{"formula": "Sc3PtN", "sg": "P4/mmm", "xc": "r2SCAN meta-GGA", "mass per unit volume [g cm⁻³]": 7.02, "energy relative to competing phases [meV per atom]": 164, "E_coh [eV/atom]": 5.85, "DOS at the Fermi level [per eV per atom]": 0.63}
{"formula": "rock-salt YSb", "sg": "Fm-3m, cubic", "lab value": "density = 5.97 g/cm³ (cubic), cohesive energy = 911 kJ/mol, or 4.72 eV per atom (heats of formation)", "xc": "DFT (PBE)", "mass per unit volume [g cm⁻³]": 5.86, "energy relative to competing phases [meV per atom]": -227, "E_coh [eV/atom]": 4.62, "DOS at the Fermi level [per eV per atom]": 0.141}
{"formula": "LiLa2RuO6", "sg": "P21/c", "xc": "HSE06 hybrid DFT", "magnetic moment [μB per atom]": 0.00}
{"formula": "K3Gd2Cu2Mo4O20", "sg": "P1", "xc": "r2SCAN meta-GGA", "remark": "the magnetic order is undecided", "maximum local magnetic moment [Bohr magnetons]": 6.88, "spontaneous magnetization [T]": 0.36, "abs(P(E_F)) [%]": 100, "min(E_non-FM) − E_FM [meV per magnetic atom]": 0.0}